Simulation summary

Task: estimate the r2SCAN+rVV10 with HSE06 band edges result for a film of Li(110) (Im-3m) on MgO(100) (Fm-3m) (remark: this method failed a lab check: a barrier's change between two metals on one substrate).
Answer: n-SBH 1.71 eV and p-SBH 4.98 eV

Task: estimate the r2SCAN+rVV10 with HSE06 band edges result for TbNiSb(110) (F-43m) grown on CuInSe2(101) (I-42d) (remark: 4f levels left out).
Answer: barrier height for holes going from the film to the substrate 0.763 eV and barrier height for electrons going from the substrate to the film 0.469 eV